Relaxed structures from a DFT study of F on O's site next to F on O's site in Al2O3 (R-3c)

They can include metastable forms, forms that only their symmetry keeps from distorting, and reference structures, such as a clean host or a free molecule. Many lattices were held, and may come from another functional. Learned potentials proposed many of the starting structures, and made any amorphous part.

A supercell with the defect (76 Al, 2 F and 112 O atoms, charge +1, net moment 1 μB), relaxed in HSE06:
190
Lattice="4.7596 10.9917 -4.3321 7.1393 -9.6178 -4.3321 -11.8989 -1.374 -4.3321" pbc="T T T"
Al -0.011 0.002 -11.076
Al 0.009 -2.742 -10.589
Al -2.391 1.365 -10.551
Al 2.385 1.378 -10.558
O -3.087 -5.381 -9.759
O -3.108 -2.857 -9.751
O -0.729 -1.257 -9.75
O 1.453 0.005 -9.753
O -0.728 1.268 -9.756
O 1.646 2.861 -9.751
O -0.921 4.114 -9.763
O -0.914 -4.114 -9.749
O 1.656 -2.856 -9.749
O 4.027 -1.266 -9.748
O -3.311 -0.003 -9.737
O 6.203 -0.009 -9.747
O 4.029 1.255 -9.739
O -3.109 2.86 -9.745
O -3.109 5.384 -9.747
Al -4.748 -5.467 -8.915
Al 0.027 -5.479 -8.899
Al -2.378 -1.376 -8.903
Al 2.379 -1.374 -8.905
Al 7.132 -1.373 -8.907
Al -4.76 2.746 -8.901
Al 4.753 2.743 -8.901
Al -0.001 2.75 -8.901
Al -2.377 6.868 -8.904
Al -2.365 -4.121 -8.424
Al 2.39 -4.118 -8.421
Al -4.757 -0.001 -8.416
Al 0.001 -0.002 -8.424
Al 4.754 -0.004 -8.419
Al 9.506 -0.018 -8.425
Al -2.381 4.122 -8.419
Al 2.378 4.124 -8.422
Al -4.765 8.217 -8.42
Al -4.819 -8.185 -8.346
O -3.848 -9.599 -7.619
O -6.451 -8.377 -7.599
O -1.629 -8.373 -7.56
O -4.009 -6.755 -7.601
O 0.738 -6.756 -7.577
O -6.211 -5.501 -7.581
O -1.448 -5.5 -7.586
O 3.306 -5.499 -7.572
O -4.025 -4.236 -7.591
O 0.737 -4.232 -7.581
O 5.493 -4.24 -7.58
O -6.411 -2.638 -7.579
O -1.647 -2.636 -7.585
O 3.111 -2.635 -7.58
O 7.869 -2.631 -7.582
O -3.834 -1.377 -7.582
O 0.924 -1.372 -7.583
O 5.678 -1.376 -7.582
O 10.446 -1.364 -7.585
O -6.404 -0.116 -7.578
O -1.648 -0.11 -7.584
O 3.104 -0.113 -7.579
O 7.858 -0.115 -7.574
O -4.027 1.486 -7.58
O 0.728 1.486 -7.581
O 5.478 1.484 -7.576
O 10.21 1.48 -7.566
O -1.456 2.749 -7.582
O 3.294 2.748 -7.579
O -6.205 2.753 -7.586
O 8.011 2.755 -7.555
O -4.025 4.01 -7.578
O 0.727 4.01 -7.581
O 5.473 4.013 -7.58
O -6.403 5.617 -7.585
O -1.648 5.603 -7.582
O 3.105 5.608 -7.584
O -3.835 6.863 -7.582
O 0.922 6.867 -7.586
O -6.416 8.141 -7.587
O -1.653 8.126 -7.583
O -4.038 9.71 -7.57
Al -7.155 -6.862 -6.732
Al -2.362 -6.87 -6.733
Al 2.379 -6.88 -6.736
Al -4.756 -2.749 -6.742
Al 0.004 -2.748 -6.745
Al 4.76 -2.746 -6.74
Al 9.518 -2.706 -6.741
Al -7.109 1.37 -6.741
Al -2.379 1.372 -6.741
Al 2.379 1.372 -6.739
Al 7.115 1.362 -6.722
Al -4.755 5.494 -6.735
Al 0.001 5.498 -6.743
Al 4.755 5.502 -6.744
Al -2.378 9.606 -6.731
Al 2.354 -9.629 -6.264
Al -4.76 -5.49 -6.257
Al 0.003 -5.496 -6.256
Al -7.126 -1.376 -6.257
Al -2.381 -1.379 -6.261
Al 2.382 -1.373 -6.257
Al 7.134 -1.369 -6.259
Al -0.001 2.749 -6.262
Al 4.757 2.748 -6.255
Al -4.749 2.752 -6.254
Al -9.383 2.869 -6.334
Al -2.379 6.868 -6.256
Al 2.381 6.869 -6.264
Al 7.137 6.872 -6.257
Al 4.732 -5.487 -6.247
F 6.106 -8.45 -5.45
O 3.972 -9.767 -5.397
O 1.642 -8.133 -5.412
O -0.923 -6.871 -5.413
O 3.825 -6.882 -5.402
O -3.109 -5.611 -5.422
O 1.65 -5.604 -5.41
O 6.393 -5.573 -5.415
O -5.489 -4.012 -5.418
O -0.728 -4.013 -5.419
O 4.025 -4.004 -5.412
O -3.301 -2.754 -5.421
O -8.065 -2.745 -5.413
O 1.456 -2.745 -5.417
O 6.217 -2.739 -5.417
O -10.257 -1.467 -5.417
O -5.483 -1.492 -5.417
O -0.727 -1.491 -5.425
O 4.029 -1.484 -5.412
O -7.844 0.104 -5.404
O -3.105 0.109 -5.418
O 1.649 0.118 -5.41
O 6.406 0.111 -5.412
O -5.665 1.369 -5.414
O -0.92 1.377 -5.413
O 3.833 1.377 -5.412
F -10.011 1.476 -5.383
O -3.101 2.635 -5.409
O 1.646 2.638 -5.406
O 6.403 2.634 -5.408
O -7.801 2.667 -5.433
O -5.47 4.241 -5.412
O -0.721 4.227 -5.399
O 4.037 4.241 -5.423
O -3.295 5.497 -5.411
O 1.459 5.495 -5.419
O 6.222 5.498 -5.417
O -0.727 6.755 -5.416
O 4.036 6.76 -5.424
O 1.647 8.344 -5.415
O 6.41 8.364 -5.418
O 3.833 9.598 -5.43
Al -2.381 -4.124 -4.579
Al 2.376 -4.112 -4.572
Al -4.754 -0.01 -4.575
Al -0.007 -0.006 -4.606
Al 4.757 0.001 -4.573
Al -2.381 4.126 -4.573
Al 2.394 4.126 -4.611
Al 4.755 8.24 -4.576
Al 4.587 -8.295 -4.496
Al -9.455 -0.065 -4.512
Al 2.341 -6.845 -4.087
Al -4.761 -2.754 -4.096
Al -0.004 -2.756 -4.102
Al 4.762 -2.748 -4.091
Al -7.119 1.38 -4.09
Al -2.386 1.359 -4.098
Al 2.385 1.384 -4.087
Al 0.003 5.512 -4.099
Al 4.785 5.507 -4.106
O 0.922 -4.118 -3.251
O -1.652 -2.863 -3.256
O -4.036 -1.27 -3.254
O 0.747 -1.266 -3.263
O -1.453 -0.027 -3.273
O 3.138 2.887 -3.265
O 3.131 5.43 -3.274
O 3.102 -5.38 -3.248
O 3.113 -2.861 -3.247
O -6.218 -0.007 -3.246
O 3.303 0.01 -3.244
O -4.028 1.252 -3.244
O 0.719 1.282 -3.211
O -1.662 2.843 -3.229
O 0.964 4.145 -3.232
Al -0.019 2.83 -2.483
Al -2.396 -1.387 -2.412
Al 2.405 -1.378 -2.411
Al 0.025 -0.084 -1.989
